Relaxed structures from a DFT study of these cases:
- the etch step (*Si)(*SiF)SiF2 + H(g) → (*SiF)SiHF2 + *Si• (H• breaking the Si-Si back bond; once the site has reacted with 1 F2) on Si(110), with one F on each top Si atom
- the etch step H(g) → H (on the site's own Si), with the surface's Si-Si parted (the first reaction of H• near the Si-Si back bond of (*Si)(*SiF)SiF2; once the site has reacted with 1 F2) on Si(110), with one F on each top Si atom

They can include metastable forms, forms that only their symmetry keeps from distorting, and reference structures, such as a clean host or a free molecule. Many lattices were held, and may come from another functional. Learned potentials proposed many of the starting structures, and made any amorphous part.

A slab (14 F, 13 H and 60 Si atoms, net moment 1 μB), relaxed in r2SCAN+rVV10 with the first 24 atoms held:
87
Lattice="11.531 0 0 0 10.8715 0 0 0 25" pbc="T T F"
H 0 0.874 6
H 3.844 0.874 6
H 7.687 0.874 6
H 1.922 3.203 6
H 5.766 3.203 6
H 9.609 3.203 6
H 0 6.309 6
H 3.844 6.309 6
H 7.687 6.309 6
H 1.922 8.639 6
H 5.766 8.639 6
H 9.609 8.639 6
Si 0 0 7.214
Si 3.844 0 7.214
Si 7.687 0 7.214
Si 1.922 4.077 7.214
Si 5.766 4.077 7.214
Si 9.609 4.077 7.214
Si 0 5.436 7.214
Si 3.844 5.436 7.214
Si 7.687 5.436 7.214
Si 1.922 9.513 7.214
Si 5.766 9.513 7.214
Si 9.609 9.513 7.214
Si 0.002 1.385 9.102
Si 3.858 1.367 9.13
Si 7.68 1.36 9.131
Si 1.936 2.716 9.115
Si 9.597 2.715 9.12
Si 3.853 6.786 9.124
Si 7.677 6.783 9.133
Si 11.529 6.788 9.12
Si 1.924 8.143 9.112
Si 9.604 8.142 9.118
Si 5.765 8.152 9.125
Si 5.773 2.739 9.182
Si 3.844 0.006 11.046
Si 11.53 0.028 10.998
Si 1.935 4.066 11.032
Si 9.59 4.056 11.046
Si 3.855 5.422 11.039
Si 11.524 5.385 11.006
Si 1.912 9.546 10.988
Si 5.763 9.524 11.031
Si 9.627 9.547 10.996
Si 7.686 10.868 11.046
Si 7.688 5.434 11.066
Si 5.771 4.063 11.174
Si 1.901 8.137 12.839
Si 11.515 1.362 12.925
Si 1.917 2.689 12.932
Si 0.017 6.758 12.884
Si 3.852 6.85 12.884
Si 7.754 6.907 12.893
Si 9.695 8.192 12.889
Si 3.826 1.296 13.017
Si 7.669 1.286 13.012
Si 9.565 2.694 12.966
Si 5.781 8.203 12.963
Si 5.747 2.67 13.133
Si 3.692 5.457 14.711
Si 1.851 4.068 14.821
Si 11.491 5.432 14.817
Si 1.861 9.397 14.78
Si 9.699 9.486 14.841
Si 0.037 10.864 14.822
Si 9.585 4.081 14.865
Si 7.91 5.733 14.896
Si 5.752 9.499 14.947
Si 3.738 10.739 14.923
Si 7.75 10.749 14.933
F 6.344 5.342 15.115
Si 5.773 3.03 15.495
F 5.587 1.493 15.919
F 1.819 8.406 16.044
F 0.088 0.924 16.127
F 3.915 6.235 16.092
F 11.489 6.337 16.139
F 1.949 3.187 16.157
F 9.766 3.191 16.181
F 7.198 3.302 16.159
F 8.177 6.662 16.151
F 5.766 8.456 16.169
F 9.851 8.609 16.173
F 3.333 0.661 16.264
F 8.009 0.72 16.275
H 4.737 3.745 16.254

A slab (14 F, 13 H and 60 Si atoms, net moment 1 μB), relaxed in r2SCAN+rVV10 with the first 24 atoms held:
87
Lattice="11.531 0 0 0 10.8715 0 0 0 25" pbc="T T F"
H 0 0.874 6
H 3.844 0.874 6
H 7.687 0.874 6
H 1.922 3.203 6
H 5.766 3.203 6
H 9.609 3.203 6
H 0 6.309 6
H 3.844 6.309 6
H 7.687 6.309 6
H 1.922 8.639 6
H 5.766 8.639 6
H 9.609 8.639 6
Si 0 0 7.214
Si 3.844 0 7.214
Si 7.687 0 7.214
Si 1.922 4.077 7.214
Si 5.766 4.077 7.214
Si 9.609 4.077 7.214
Si 0 5.436 7.214
Si 3.844 5.436 7.214
Si 7.687 5.436 7.214
Si 1.922 9.513 7.214
Si 5.766 9.513 7.214
Si 9.609 9.513 7.214
Si 0.011 1.364 9.118
Si 3.842 1.358 9.13
Si 7.686 1.362 9.129
Si 1.928 2.724 9.124
Si 5.764 2.721 9.127
Si 9.612 2.716 9.127
Si 0 6.792 9.125
Si 3.841 6.789 9.142
Si 7.68 6.8 9.116
Si 1.92 8.149 9.139
Si 9.61 8.147 9.119
Si 5.758 8.152 9.121
Si 1.925 4.088 11.037
Si 5.762 4.079 11.05
Si 9.6 4.095 11.032
Si 0.001 5.44 11.049
Si 7.683 5.444 11.028
Si 5.757 9.517 11.029
Si 9.625 9.526 11.016
Si 0.014 10.864 11.02
Si 3.825 10.852 11.038
Si 7.688 10.858 11.036
Si 3.846 5.439 11.079
Si 1.92 9.479 11.085
Si 11.5 1.393 12.894
Si 5.733 2.618 12.863
Si 1.908 2.719 12.935
Si 9.569 2.719 12.931
Si 7.728 6.872 12.891
Si 5.766 8.167 12.946
Si 9.653 8.201 12.944
Si 3.807 1.324 12.963
Si 7.666 1.324 12.969
Si 0.016 6.788 12.978
Si 3.884 6.753 13.038
Si 1.948 8.145 13.055
Si 11.48 0.087 14.819
Si 7.837 5.561 14.809
Si 1.905 4.044 14.863
Si 9.603 4.045 14.867
F 6.44 4.757 14.892
Si 11.513 5.388 14.878
Si 5.728 9.493 14.882
Si 1.842 9.608 14.943
Si 9.61 9.558 14.877
Si 7.647 10.843 14.91
Si 3.821 10.857 14.909
Si 3.572 5.672 15.141
F 2.795 6.892 15.881
F 11.458 1.049 16.105
F 1.916 3.057 16.132
F 7.854 6.492 16.097
F 5.682 8.466 16.126
F 3.881 0.933 16.199
F 7.617 0.946 16.185
F 9.519 3.124 16.176
F 11.473 6.317 16.186
F 9.69 8.614 16.171
F 1.63 8.979 16.4
F 5.184 3.319 16.733
Si 4.793 4.835 16.98
H 5.95 5.574 17.502
F 3.65 4.854 18.082

A slab (14 F, 13 H and 60 Si atoms, net moment 1 μB), relaxed in r2SCAN+rVV10 with the first 24 atoms held:
87
Lattice="11.531 0 0 0 10.8715 0 0 0 25" pbc="T T F"
H 0 0.874 6
H 3.844 0.874 6
H 7.687 0.874 6
H 1.922 3.203 6
H 5.766 3.203 6
H 9.609 3.203 6
H 0 6.309 6
H 3.844 6.309 6
H 7.687 6.309 6
H 1.922 8.639 6
H 5.766 8.639 6
H 9.609 8.639 6
Si 0 0 7.214
Si 3.844 0 7.214
Si 7.687 0 7.214
Si 1.922 4.077 7.214
Si 5.766 4.077 7.214
Si 9.609 4.077 7.214
Si 0 5.436 7.214
Si 3.844 5.436 7.214
Si 7.687 5.436 7.214
Si 1.922 9.513 7.214
Si 5.766 9.513 7.214
Si 9.609 9.513 7.214
Si 0.013 1.365 9.116
Si 3.844 1.357 9.135
Si 7.684 1.362 9.13
Si 1.93 2.724 9.122
Si 5.764 2.723 9.128
Si 9.612 2.713 9.125
Si -0.001 6.792 9.124
Si 3.842 6.789 9.144
Si 7.679 6.801 9.113
Si 1.92 8.148 9.138
Si 9.61 8.147 9.118
Si 5.757 8.155 9.123
Si 1.926 4.089 11.034
Si 9.597 4.092 11.03
Si 7.683 5.444 11.021
Si 11.529 5.435 11.043
Si 5.755 9.52 11.035
Si 9.625 9.534 11.009
Si 0.016 10.866 11.017
Si 3.824 10.855 11.049
Si 7.687 10.863 11.04
Si 5.762 4.076 11.053
Si 3.849 5.437 11.082
Si 1.921 9.478 11.082
Si 11.495 1.398 12.89
Si 5.731 2.618 12.871
Si 1.906 2.716 12.928
Si 9.565 2.727 12.937
Si 7.74 6.881 12.872
Si 9.658 8.214 12.936
Si 3.805 1.324 12.981
Si 7.665 1.326 12.976
Si 3.892 6.747 13.044
Si 0.008 6.786 12.966
Si 1.947 8.128 13.04
Si 5.771 8.167 12.95
Si 11.485 0.088 14.81
Si 1.889 4.058 14.84
Si 7.846 5.596 14.8
Si 9.591 4.057 14.874
F 6.441 4.811 14.851
Si 11.501 5.395 14.87
Si 5.728 9.492 14.891
Si 1.83 9.581 14.921
Si 9.612 9.564 14.877
Si 3.804 10.834 14.918
Si 7.646 10.844 14.916
Si 3.593 5.642 15.137
F 7.886 6.573 16.047
F 2.893 6.859 15.953
F 11.486 1.044 16.101
F 1.916 3.082 16.124
F 5.682 8.473 16.138
F 3.813 0.861 16.245
F 7.622 0.942 16.195
F 9.516 3.13 16.179
F 11.497 6.322 16.18
F 9.721 8.627 16.174
F 1.605 8.921 16.363
F 5.211 3.136 16.46
Si 4.73 4.578 16.911
F 5.977 5.346 17.509
H 3.734 4.441 17.991

A slab (14 F, 13 H and 60 Si atoms, net moment 1 μB), relaxed in r2SCAN+rVV10 with the first 24 atoms held:
87
Lattice="11.531 0 0 0 10.8715 0 0 0 25" pbc="T T F"
H 0 0.874 6
H 3.844 0.874 6
H 7.687 0.874 6
H 1.922 3.203 6
H 5.766 3.203 6
H 9.609 3.203 6
H 0 6.309 6
H 3.844 6.309 6
H 7.687 6.309 6
H 1.922 8.639 6
H 5.766 8.639 6
H 9.609 8.639 6
Si 0 0 7.214
Si 3.844 0 7.214
Si 7.687 0 7.214
Si 1.922 4.077 7.214
Si 5.766 4.077 7.214
Si 9.609 4.077 7.214
Si 0 5.436 7.214
Si 3.844 5.436 7.214
Si 7.687 5.436 7.214
Si 1.922 9.513 7.214
Si 5.766 9.513 7.214
Si 9.609 9.513 7.214
Si 0.007 1.36 9.119
Si 3.84 1.351 9.148
Si 7.689 1.353 9.127
Si 1.925 2.72 9.127
Si 5.767 2.707 9.109
Si 9.608 2.71 9.123
Si 3.843 6.804 9.119
Si 7.684 6.801 9.129
Si 11.528 6.791 9.126
Si 1.916 8.151 9.121
Si 5.763 8.16 9.126
Si 9.612 8.156 9.14
Si 0.014 0.005 11.034
Si 1.932 4.085 11.04
Si 5.759 4.08 11.007
Si 9.6 4.083 11.029
Si 3.85 5.432 11.021
Si 7.688 5.437 11.046
Si 11.522 5.425 11.041
Si 1.922 9.486 11.049
Si 5.76 9.526 11.039
Si 7.696 10.864 11.045
Si 9.628 9.526 11.06
Si 3.827 10.862 11.084
Si 5.711 2.617 12.802
Si 0.001 1.431 12.901
Si 7.708 6.852 12.924
Si 1.929 8.065 12.934
Si 5.764 8.16 12.944
Si 7.669 1.369 12.951
Si 1.943 2.74 12.962
Si 9.576 2.752 12.956
Si 3.894 6.728 12.968
Si 11.5 6.772 12.961
Si 9.633 8.222 13.021
Si 3.807 1.297 13.061
Si 0.054 0.081 14.786
Si 1.848 9.442 14.812
Si 7.653 0.029 14.883
Si 1.926 4.099 14.879
Si 9.599 4.069 14.909
Si 0.003 5.405 14.882
Si 5.79 9.485 14.882
Si 9.652 9.681 14.933
Si 3.843 5.456 14.965
Si 8.083 5.859 15.01
Si 3.793 10.699 14.968
F 6.739 3.466 15.376
F 4.524 2.545 15.827
F 8.919 6.959 15.813
F 6.753 5.856 15.929
Si 5.319 3.92 15.993
F 0.147 1.002 16.099
F 3.68 6.589 16.103
F 1.696 8.568 16.148
F 7.567 0.946 16.2
F 9.552 3.101 16.184
F 1.873 3.18 16.197
F 0.047 6.324 16.196
F 5.906 8.514 16.158
F 9.824 9.109 16.421
F 3.631 0.395 16.458
H 5.474 4.184 17.429
